PBE0 gives Al(Hf)–Sr(Hf) in orthorhombic HfO2 [Pca21, orthorhombic] (remark: the host may rearrange around Al_Hf–Sr_Hf(0)) an association energy for Al(Hf)[0] + Sr(Hf)[0] ⇌ (Al(Hf)–Sr(Hf))[0] (positive = bound) of 1.26 eV.